[r²SCAN] Cu2MgSnS4 [I-42m], (102) face, Cu2MgSnS4 termination above Cu2MgSnS4, from the bulk band edges: electron affinity = 4.76 eV